compound, space group, expt., functional, remark, result
MnFe2F8, I-42m, -, r2SCAN+U and HSE06, -, ε∞ 2.81; ε0 − ε∞ 14.6; refractive index 1.68; refractive index anisotropy (Δn) 0.050; below-gap reflectance 0.064; electronic part of the polarisability (αel) 11.3 Å³ per formula unit
zincblende magnesium sulphide, -, "MgS (Fm-3m): refractive index 2.271 (at 589 nm, 298 K); MgS (rock-salt, Fm-3m): electronic permittivity 5.11", DFT (r2SCAN), -, ε∞ 3.76; ε0 − ε∞ 2.49; refractive index 1.94; refractive index anisotropy (Δn) 0.000; below-gap reflectance 0.102; electronic part of the polarisability (αel) 5.19 Å³ per formula unit
CaCr(CO₃)₂, P-1, -, hybrid DFT (HSE06), -, ε∞ 2.86; refractive index 1.69; refractive index anisotropy (Δn) 0.211; below-gap reflectance 0.066; electronic part of the polarisability (αel) 10.3 Å³ per formula unit
Ca₂ZnSnO₅ (calcium zinc tin oxide), Cmc2₁, -, hybrid DFT (HSE06), -, ε∞ 3.63; refractive index 1.90; refractive index anisotropy (Δn) 0.069; below-gap reflectance 0.097; electronic part of the polarisability (αel) 12.7 Å³ per formula unit
Ag₂HfF₇ (silver hafnium fluoride), C2/c, -, hybrid DFT (HSE06), -, ε∞ 5.41; refractive index 2.33; refractive index anisotropy (Δn) 1.553; below-gap reflectance 0.159; electronic part of the polarisability (αel) 16.9 Å³ per formula unit
La₃AuO₆ (lanthanum gold oxide), P2/m, -, hybrid DFT (HSE06), -, ε∞ 4.46; refractive index 2.11; refractive index anisotropy (Δn) 0.245; below-gap reflectance 0.128; electronic part of the polarisability (αel) 19.9 Å³ per formula unit
CaYCuSe₃ (calcium yttrium copper selenide), Cmcm, -, hybrid DFT (HSE06), -, ε∞ 6.60; refractive index 2.57; refractive index anisotropy (Δn) 0.121; below-gap reflectance 0.193; electronic part of the polarisability (αel) 21.7 Å³ per formula unit
antimony sulfide, P2₁/m, "Sb2S3 (amorphous): refractive index 2.943 (at 800 nm, ellipsometry); Sb2S3 (phase not stated): electronic permittivity 7.2 (single crystal, in the basal plane, 90 K, far-infrared reflectivity); Sb2S3 (stibnite, Pnma): size of the birefringence 0.22 (single crystal, at 656 nm, difference of two measured principal indices)", r2SCAN and r2SCAN+rVV10, has imaginary modes, ε∞ 13.3; refractive index 3.65; refractive index anisotropy (Δn) 1.516; below-gap reflectance 0.325; electronic part of the polarisability (αel) 24.2 Å³ per formula unit; maximum polar LO phonon wavenumber 341 1/cm